Calculated properties

We ran PBEsol on F at the hcp Ru Σ13 (31-40)[0001] symmetric tilt boundary (one solute atom per 0.83 nm²) (remark: the same calculation in r2SCAN missed its lab check) and found that its solute segregation energy to the lowest-energy site from a substitutional site in bulk Ru (negative if bound) is -1.90 eV.